DFT results

NiFBr (R3m) by rev-vdW-DF2 -> magnetic moment per atom 0.7 μB/atom
Lu3Mn2O7 (I4/mmm) by r²SCAN -> magnetic moment per atom 0.7 μB/atom
MgTi2O4 (Fd-3m), (001) in-plane biaxial strain of -1% by HSEsol -> magnetic moment per atom 0.3 μB/atom
CrNiSe2 (P-3m1), +1.6% uniaxial strain along [1-100], other dimensions held by GGA-PBE -> magnetic moment per atom 0.6 μB/atom
CsSrFe4As4 (C2/m) by GGA-PBEsol -> magnetic moment per atom 0.2 μB/atom
Fe2RuNi (P2/m) by SCAN -> magnetic moment per atom 1.6 μB/atom
ScCrH2 (Pmmm), +2% uniaxial strain along [001] by GGA-PBE -> magnetic moment per atom 0.5 μB/atom
Fe2CoCu (P2/m), +3.6% (001) biaxial strain, out-of-plane dimension fixed by GGA-PBEsol -> magnetic moment per atom 1.8 μB/atom
Ba3RhVO7 (I4mm) by GGA-PBEsol -> magnetic moment per atom 0.0 μB/atom
RbFeBr4 (P4/mmm) by r²SCAN -> magnetic moment per atom 0.0 μB/atom
MoSn3S8 (R-3m), (11-20) in-plane biaxial strain of -2.4% by rev-vdW-DF2 (remark: doubtful: differences from other cells or methods may come from unequal k-meshes, smearings or other settings) -> magnetic moment per atom 0.1 μB/atom
Ba3IrCr2O9 (P6_3/mmc) by r²SCAN -> magnetic moment per atom 0.0 μB/atom
Fe3Ni2 (P4/mmm) by GGA-PBE -> magnetic moment per atom 1.8 μB/atom; vs experiment: Fe0.6Ni0.4 (alloy, Fm-3m): saturation moment per atom = 1.82 μB
VPtSe4 (P2/m) by HSE -> magnetic moment per atom 0.3 μB/atom
CoFe2 (Fmmm) by GGA-PBE -> magnetic moment per atom 2.3 μB/atom
CoCu (P-6m2), (10-10) in-plane biaxial strain of -0.8% by GGA-PBE -> magnetic moment per atom 0.8 μB/atom
monoclinic copper difluoride, -4.5% uniaxial strain parallel to [001] by GGA-PBE (remark: not the ground state; doubtful) -> magnetic moment per atom 0.3 μB/atom
Mn2P2S3Te3, 2D form by GGA-PBE -> magnetic moment per atom 0.9 μB/atom
Fe2CoNiB4 (Pm), (100) in-plane biaxial strain of -0.5% by GGA-PBE -> magnetic moment per atom 0.2 μB/atom
MoReS4 (P-6m2) by vdW-DF-cx -> magnetic moment per atom 0.1 μB/atom
TaWRh3Co3 (P-4m2) by GGA-PBEsol -> magnetic moment per atom 0.0 μB/atom
Cu5FeSe6 (P3m1) by GGA-PBEsol -> magnetic moment per atom 0.1 μB/atom
full-Heusler Co2VSi by RPBE -> magnetic moment per atom 0.7 μB/atom
Y2Co17C (C2/m) by GGA-PBE -> magnetic moment per atom 1.2 μB/atom